First-principles data

Ga2Sb2SeSTe4 in Imm2 was studied in LAK (remark: doubtful), where its average DOS within approximately ±0.2 eV of the Fermi level equals 0.308 states/eV per atom. Sc2RuFeO6 in C2/m was studied in PBEsol, where its average DOS within approximately ±0.2 eV of the Fermi level equals 0.618 states/eV per atom, its spin polarisation near the Fermi level equals -36.02 % and its highest spin moment of any atom equals 2.049 μ_B. Ag2Cu3 in R-3m (+2.25% shear strain between [1-100] and [0001]) was studied in PBEsol, where its average DOS within approximately ±0.2 eV of the Fermi level equals 0.283 states/eV per atom, its energy difference ΔE with respect to the unstrained lattice equals 0.826 meV/atom and its shear stress equals 0.778 GPa. Within LDA, NbNiSi in F-43m is found to have an average DOS within approximately ±0.2 eV of the Fermi level of 0.904 states/eV per atom and a mean carrier speed at the Fermi energy of 3.205 10⁵ m/s. Within r²SCAN, NbRh3 in Pm-3m is found to have an average DOS within approximately ±0.2 eV of the Fermi level of 0.517 states/eV per atom and a mean carrier speed at the Fermi energy of 5.658 10⁵ m/s. TaW2Mo2C5 in P3m1 (at 3 GPa) was studied in PBEsol, where its average DOS within approximately ±0.2 eV of the Fermi level equals 0.287 states/eV per atom. Within optB88-vdW, zirconium nitride in P6_3/mmc (+3% biaxial strain in the (0001) plane) is found to have an average DOS within approximately ±0.2 eV of the Fermi level of 0.248 states/eV per atom. HfW2VN2 in P4mm (at 8 GPa) was studied in r²SCAN, where its average DOS within approximately ±0.2 eV of the Fermi level equals 0.388 states/eV per atom. Ag2CuSn in Pmm2 was studied in PBE+D3(BJ), where its average DOS within approximately ±0.2 eV of the Fermi level equals 0.276 states/eV per atom. Within LDA, Mg2SnPBr3 in P4/mmm is found to have an average DOS within approximately ±0.2 eV of the Fermi level of 0.147 states/eV per atom. Ti2NbN3 in P-3m1 (+0.75% uniaxial strain along [0001]) was studied in PBE, where its average DOS within approximately ±0.2 eV of the Fermi level equals 0.453 states/eV per atom, its energy difference ΔE with respect to the unstrained lattice equals 0.530 meV/atom and its uniaxial stress σ (positive in tension) equals 2.530 GPa. Within LDA, TaCo2 in Fd-3m (on the lattice of HfCo2) (remark: doubtful: the average over energy may be far from the value at the Fermi level itself, and can even change the other way) is found to have an average DOS within approximately ±0.2 eV of the Fermi level of 1.617 states/eV per atom and a spin polarisation near the Fermi level of -17.97 %. Within r²SCAN, Ca3VCAs2 in P-6m2 is found to have an average DOS within approximately ±0.2 eV of the Fermi level of 0.489 states/eV per atom, a spin polarisation near the Fermi level of 25.37 % and a highest spin moment of any atom of 2.002 μ_B. PtFeNi2 in R3m was studied in PBE, where its average DOS within approximately ±0.2 eV of the Fermi level equals 1.206 states/eV per atom, its mean carrier speed at the Fermi energy equals 2.807 10⁵ m/s, its spin polarisation near the Fermi level equals -68.17 % and its highest spin moment of any atom equals 2.785 μ_B. Hf4TiN5 in C2/m (+1.5% shear strain between [010] and [001]) was studied in PBEsol, where its average DOS within approximately ±0.2 eV of the Fermi level equals 0.351 states/eV per atom, its energy difference ΔE with respect to the unstrained lattice equals 1.665 meV/atom and its shear stress equals 3.214 GPa. Nb3NiZn in I4mm was studied in PBE, where its average DOS within approximately ±0.2 eV of the Fermi level equals 0.699 states/eV per atom. Ta2TiVC4 in C2/m (+2.4% uniaxial strain along [010], other dimensions held) was studied in PBE, where its average DOS within approximately ±0.2 eV of the Fermi level equals 0.441 states/eV per atom, its energy difference ΔE with respect to the unstrained lattice equals 10.33 meV/atom and its uniaxial stress σ (positive in tension) equals 12.77 GPa. AgAl in P-6m2 (+2.4% uniaxial strain along [0001]) was studied in SCAN (remark: doubtful), where its average DOS within approximately ±0.2 eV of the Fermi level equals 0.252 states/eV per atom. Within optB88-vdW, InAlAs2 in Amm2 is found to have an average DOS within approximately ±0.2 eV of the Fermi level of 0.513 states/eV per atom and a mean carrier speed at the Fermi energy of 6.461 10⁵ m/s. Within PBE+D3(BJ), MgCuO2 in R-3m is found to have an average DOS within approximately ±0.2 eV of the Fermi level of 0.792 states/eV per atom, a mean carrier speed at the Fermi energy of 1.319 10⁵ m/s, a spin polarisation near the Fermi level of -99.74 % and a highest spin moment of any atom of 0.622 μ_B. MoReTe4 in P-6m2 was studied in rev-vdW-DF2, where its average DOS within approximately ±0.2 eV of the Fermi level equals 0.616 states/eV per atom and its spin polarisation near the Fermi level equals 16.40 %. Bi3InN4 in Pm-3m was studied in WC, where its average DOS within approximately ±0.2 eV of the Fermi level equals 0.200 states/eV per atom. PtPdSi2 in Pmn2_1 was studied in LDA (VWN), where its average DOS within approximately ±0.2 eV of the Fermi level equals 0.254 states/eV per atom. Within LDA, WVSeTe3 in P3m1 (+1.2% biaxial strain in the (0001) plane) (remark: doubtful) is found to have an average DOS within approximately ±0.2 eV of the Fermi level of 0.396 states/eV per atom and a spin polarisation near the Fermi level of -9.43 %.